HfF4 in amorphous form, reaction Hf(NMe2)3* + F* + HNMe2(g) → Hf(NMe2)4* + HF(g) at a top Hf atom (originally bonded to 6 F), 1.39 nm² surface cell
functional: r2SCAN+rVV10
remark: not checked against measurements; a state may be metastable; one site of one small amorphous model
ΔE_uptake of the ligand: 2.20 eV

gas-phase ligand-exchange TS for IrCl(CO)3 + Al(C2H5)3 → Ir(C2H5)(CO)3 + Al(C2H5)2Cl, reaction path with spin multiplicity 1
functional: ωB97X-D3(BJ)
interatomic distance R(Al-Cl) of the incipient bond: 2.30 angstrom
Al–Cl Mayer bond order (forming bond): 0.56

amorphous oxide with a metal composition of In:Ga:Zn = 4:2:3, Zn atom (neighbours O at 1.88, 1.90, 2.14 and 2.16 Å; nearest metal Ga at 2.85 Å; 5.14 Å from the defect) at an O vacancy holding one H (charge 0; as H on metal; the missing O was bonded to 3 In; nearest metals In at 2.1 Å, In at 2.2 Å, In at 2.3 Å, Ga at 3.0 Å and Zn at 3.4 Å)
functional: r2SCAN
remark: a learned potential made the glass; it may ionize in a larger cell; this form is never the stable one in HSE06
atomic s spin population ρs in the PAW sphere: 0.003 electrons
atomic p spin population (PAW sphere): 0.002 electrons
d contribution to the atomic spin moment inside the PAW sphere: 0.004 electrons

V_As near the interface of coherently strained In0.5Ga0.5As on InP(001), In0.5Ga0.5As side of interface 1, d = 0.8 Å, NN = 1 Ga + 3 In
functional: TASK
remark: one site in one model; one charge is only metastable; not converged with the cell's size; the same calculation in HSE06 missed its lab check
-1/-2 trap level above the In0.5Ga0.5As valence band edge: 1.17 eV
-2/-3 trap level above the In0.5Ga0.5As valence band edge: 1.23 eV